First-principles data

Hf2Nb2CN2 in Imm2 was studied in vdW-DF3-opt1, where its near-Fermi-level density of states (DOS, window half-width ≈ 0.2 eV) equals 0.387 states/eV per atom.
RhAlIn2 in Pnma was studied in PBEsol, where its theoretical electronic band gap equals 0.0 eV.
Within r2SCAN, Sc3Pd2Zn7 in C2/m is found to have a length of lattice vector a of 8.948 angstrom, a lattice parameter b of 5.165 angstrom and a length of lattice vector c of 8.954 angstrom.
Within PET-OMat-S (machine-learned potential), Bi-site Si (site 3 of 3) in Bi3InS6 in Cm (1 in 9) (remark: doubtful: it includes the strain energy of another functional's geometry) is found to have a substitution energy E_sub of 0.3 eV.
LiCaSn in P-6m2 was studied in WC (remark: doubtful: it includes the strain energy of another functional's geometry), where its formation energy from the elements equals -0.6 eV per atom.
Within r²SCAN+SOC, the neutral Pt vacancy (13-fold site) in Pt2PdGe in Fmmm (32-atom cell, from the pure elements) is found to have an energy of formation of 0.7 eV.
A neutral La antisite on the Co site in La2Ru3Co in R-3m (24-atom cell, from the pure elements) was studied in PBEsol, where its energy of formation equals 1.1 eV.
A neutral Mg-on-Pd antisite in Mg5Pd in P4/mmm (24-atom cell) was studied in HSE06, where its near-Fermi-level density of states (DOS, window half-width ≈ 0.4 eV) equals 0.335 states/eV per atom.
The (11-20) surface of corundum-type In2S3 (13.1 Å film) was studied in PBEsol+D3(BJ), where its ionisation energy equals 6.1 eV.
Ta2Rh5Ni in Pbam was studied in HSE06, where its near-Fermi-level density of states (DOS, window half-width ≈ 0.4 eV) equals 0.472 states/eV per atom.
Within r2SCAN, a neutral H interstitial in HfRh6Ge3P in P-6m2 (33-atom cell) is found to have a maximum host-atom displacement of 0.323 angstrom.
Within HSE06, Al substituting for Fe in Sc2FePt in Fm-3m (1 in 8) (remark: doubtful: it includes the strain energy of another functional's geometry) is found to have a substitution energy E_sub of -3.1 eV.
A freestanding sheet of HfZrSSe3 in Cm (1 layer) was studied in r²SCAN+D3(BJ), where its ionisation energy equals 6.1 eV.
The (010) surface of Au3GeSb in P-1 (12.4 Å film) was studied in vdW-DF2, where its near-Fermi-level density of states (DOS, window half-width ≈ 0.2 eV) equals 0.393 states/eV per atom.
The neutral Si vacancy (site 1 of 3) in La2Pd3AlSi4 in P-4m2 (40-atom cell) was studied in HISS, where its near-Fermi-level density of states (DOS, window half-width ≈ 0.4 eV) equals 0.287 states/eV per atom.
Sn substituting for As (6-fold site) in BaAs2O6 in C2/c (1 in 8) was studied in mBEEF (remark: doubtful), where its total magnetic moment per cell equals 0.406 μ_B and its highest spin moment of any atom equals 0.079 μ_B.